DFT results

At the PBE+D3(BJ) level, a neutral Nb vacancy defect in niobium disulfide (NbS2) (P6_3/mmc, No. 194) (supercell of 24 atoms) shows an electronic density of states near the Fermi level (within about 0.4 eV) of 0.614 states/eV per atom.
At the DFT-LDA level, a neutral Ga self-interstitial in Ga3AsSb2 (P3m1, No. 156) (supercell of 24 atoms) shows an electronic density of states near the Fermi level (within about 0.4 eV) of 0.119 states/eV per atom.
At the DFT (PBEsol) level, a Cd-for-Al substitution (site 2 of 3) in ordered Nb0.5Ta0.5Al3 (Cmmm, No. 65) (1-in-24 replacement) shows an electronic density of states near the Fermi level (within about 0.4 eV) of 0.214 states/eV per atom.
According to r2SCAN meta-GGA, a H-for-O substitution (next to 4 Co) in CaCo2O4 (Cmcm, No. 63) (1-in-24 replacement) has an electronic density of states near the Fermi level (within about 0.4 eV) of 0.162 states/eV per atom.
At the GFN1-xTB (tight binding) level, Cl substituting for Se in MoNbS2Se2 (P-6m2) (1 in 8) shows an electronic density of states near the Fermi level (within about 0.4 eV) of 0.415 states/eV per atom.
According to DFT (PBE), Pd5In3 (Pbam) has an electronic density of states near the Fermi level (within about 0.4 eV) of 0.345 states/eV per atom.
According to DFT (PBEsol), a neutral In vacancy defect in β-tin-type indium antimonide (supercell of 32 atoms) (remark: doubtful) has an electronic density of states near the Fermi level (within about 0.4 eV) of 0.419 states/eV per atom.
At the DFT (PBE) level, In substituting for Au in AuBe (P213) (25% In) shows an electronic density of states near the Fermi level (within about 0.4 eV) of 0.231 states/eV per atom.
At the PBE+D3(BJ) level, Sb substituting for S (site 1 of 4) in TaMoS4 (P-3m1) (1 in 24) (remark: doubtful: the average over energy may be far from the value at the Fermi level itself, and can even change the other way) shows an electronic density of states near the Fermi level (within about 0.4 eV) of 0.300 states/eV per atom.
At the r²SCAN+SOC level, Hf3Ni2Si3 (Cmcm, No. 63) shows an electronic density of states near the Fermi level (within about 0.4 eV) of 0.447 states/eV per atom.
According to r²SCAN+D3(BJ)-ATM, neutral O at an interstitial site in L10 PdPt (P4/mmm, No. 123) (supercell of 32 atoms) (remark: doubtful) has an electronic density of states near the Fermi level (within about 0.4 eV) of 1.312 states/eV per atom.
According to DFT-LDA, NbMoSe3Te (P3m1, No. 156) (+0.8% biaxial strain in the (0001) plane, indexed on the ordered cell) (remark: doubtful) has an electronic density of states near the Fermi level (within about 0.4 eV) of 0.473 states/eV per atom.